Calculated properties

Crystal, Symmetry, Case, Method, Remark, Result
BaSb₂Th, R3̄m, -, MACE-MPA-0 (machine-learned potential), -, elastic stiffness constant C44 37.20 GPa; νH 0.250; aggregate compressional wave velocity VP 3.512 km/s; transverse elastic wave velocity in the polycrystal 2.027 km/s; Debye temperature derived from elastic moduli 199.2 K
B₂Ir₃, Fdd2, "neutral Ir-on-B antisite (Ir_B), calculated in a cell of 30 atoms", HSE06, -, DOS within ~0.4 eV of EF 0.353 states/eV per atom
Al₄As₃Ga₂P₃, P3m1, "Zn atom occupying a Ga lattice site (Zn_Ga) (site 1 of 2), 1 of 8 replaced", LDA, -, calculated largest spacing between adjacent energy levels near the Fermi level 0.989 eV; calculated E_LUMO − E_HOMO 0.000 eV
Sb₂Sc₃Te, -, "(010) thin film, t_film ≈ 12 Å, surface ∥ parent {110}_cubic, outermost Sb → Bi", PBEsol, -, average nearest-neighbor distance 2.867 angstrom; thickness between the outermost atoms 10.94 angstrom; distance from a substituted site to the nearest host atom in the film 2.963 angstrom
NbSi₂Ta₂, P4/mbm, "Mn atom occupying a Nb lattice site (Mn_Nb), 1 of 6 replaced", PBEsol+SOC, -, DOS within ~0.4 eV of EF 0.538 states/eV per atom; total magnetic moment per cell 3.248 μ_B; maximum spin magnetic moment on a single atom 2.889 μ_B; maximum on-site orbital magnetic moment (absolute value) 0.132 μ_B
Al₄AsInSb₄(112̄0) slab, R3m, 6.5-Å-thick slab, HSE06, -, "calculated direct gap Eg,dir 0.782 eV"
HgTe₄Zn₃, R3m, "Sb atom occupying a Te lattice site (Sb_Te) (site 4 of 4), 1 of 16 replaced", r²SCAN+D3(BJ), doubtful: it includes the strain energy of another functional's geometry, ΔE_sub 1.5 eV
NbCo4Al5, P4/mmm, -, PBEsol, -, formation energy from the elements -0.6 eV atom⁻¹